First-principles data

formula, case, method, result
"third transition state of the wet etch of Si by aqueous OH⁻, for cleavage of the Si-Si bond of the cluster Si(SiH3)(OH)2-SiH3", "4 further explicit waters, etchant at 1 mol/L, associative path; at this point: H transfer", ωB97M-V/SMD//B3LYP-D4, intrinsic atomic orbital charge on the central Si 1.49 e; intrinsic atomic orbital charge on the leaving Si -0.01 e
second intermediate in the aqueous cleavage of the Si-P bond of SiH2(OH)-PH2 (a cluster model of phosphorus-doped silicon) by water (helped by NH3), "3 further explicit waters, etchant at 1 mol/L, associative path; at this point: with the bond broken and a new group on the center", ωB97M-V/SMD//B3LYP-D4, intrinsic atomic orbital charge on the central Si 1.36 e; intrinsic atomic orbital charge on the leaving P -0.64 e
the third intermediate in the aqueous cleavage of the Si-H bond of SiH(NH2)2-H (a cluster model of hydrogen-rich nitride or polysilazane) by HF2⁻, "3 further explicit waters, etchant at 1 mol/L, associative path; at this point: with the bond broken and a new group on the center", ωB97M-V/SMD//B3LYP-D4, intrinsic atomic orbital charge on the central Si 1.64 e; intrinsic atomic orbital charge on the leaving H -0.65 e
third transition state in the aqueous cleavage of the Si-H bond of Si(SiH3)(OH)2-H (a cluster model of silicon) by NH2O⁻, "3 further explicit waters, etchant at 1 mol/L, associative path; at this point: H transfer", ωB97M-V/SMD//B3LYP-D4, intrinsic atomic orbital charge on the central Si 1.48 e; intrinsic atomic orbital charge on the leaving H -0.43 e
intermediate in the aqueous oxidation of the Si-Si bond of Si(OSiH3)(SiH3)(OH)-SiH3 (a cluster model of silicon with oxygen) by peracetic acid, "3 further explicit waters, etchant at 1 mol/L, multistep oxidation; at this point: adduct", ωB97M-V/SMD//B3LYP-D4, intrinsic atomic orbital charge on the central Si 1.11 e; intrinsic atomic orbital charge on the leaving Si 0.30 e
second intermediate in the aqueous cleavage of the Si-Si bond of SiH3-SiH3 (a cluster model of silicon) by OH⁻, "4 further explicit waters, etchant at 1 mol/L, associative path; at this point: with the bond broken and a new group on the center", ωB97M-V/SMD//B3LYP-D4, intrinsic atomic orbital charge on the central Si 1.01 e; intrinsic atomic orbital charge on the leaving Si -0.23 e; Si-O Wiberg bond order (new bond) 0.75
third intermediate in the aqueous cleavage of the Si-Si bond of Si(OSiH3)2(SiH3)-SiH3 (a cluster model of silicon under its native oxide) by F⁻, "3 further explicit waters, etchant at 1 mol/L, associative path; at this point: with the bond broken and a new group on the center", ωB97M-V/SMD//B3LYP-D4, intrinsic atomic orbital charge on the central Si 1.52 e; intrinsic atomic orbital charge on the leaving Si -0.27 e; Si-F Wiberg bond order (new bond) 0.47
"second intermediate in the aqueous cleavage of the Si-Si bond of SiH(OH)-Si on an edge of a ten-atom cage cut from silicon and capped with H, as on a (100) face (a cluster model of silicon) by water (helped by H3PO4)", "3 further explicit waters, etchant at 1 mol/L, associative path; at this point: with the bond broken and a new group on the center", ωB97M-V/SMD//B3LYP-D4, intrinsic atomic orbital charge on the central Si 1.24 e; intrinsic atomic orbital charge on the leaving Si -0.35 e
third intermediate in the aqueous cleavage of the Si-Si bond of SiF3-Si(SiH3)2GeH3 (a cluster model of SiGe) by OH⁻, "3 further explicit waters, etchant at 1 mol/L, associative path; at this point: with the bond broken and a new group on the center", ωB97M-V/SMD//B3LYP-D4, intrinsic atomic orbital charge on the central Si 2.03 e; intrinsic atomic orbital charge on the leaving Si -0.45 e
"second transition state in the aqueous cleavage of the Si-Si bond of Si(OH)-Si at a corner of a ten-atom cage cut from silicon and capped with H, as on a (111) face (a cluster model of silicon) by OH⁻", "3 further explicit waters, etchant at 1 mol/L, associative path; at this point: Si-Si breaks and H transfer", ωB97M-V/SMD//B3LYP-D4, intrinsic atomic orbital charge on the central Si 1.10 e; intrinsic atomic orbital charge on the leaving Si -0.08 e
fifth transition state in the aqueous cleavage of the Si-N bond of Si(NH2)(OH)2-N(SiH3)2 (a cluster model of silicon nitride) by two HF, "3 further explicit waters, etchant at 1 mol/L, its parts already together, associative path; at this point: Si-N breaks", ωB97M-V/SMD//B3LYP-D4, intrinsic atomic orbital charge on the central Si 1.95 e; intrinsic atomic orbital charge on the leaving N -1.18 e
second intermediate formed when F⁻ cleaves the Si-Si bond of SiF3-SiH2OH (cluster model of silicon) in water, "3 further explicit waters, etchant at 1 mol/L, associative path; at this point: with the bond broken and a new group on the center", ωB97M-V/SMD//B3LYP-D4, intrinsic atomic orbital charge on the central Si 2.05 e; intrinsic atomic orbital charge on the leaving Si 0.14 e; Si-O Wiberg bond order (new bond) 0.70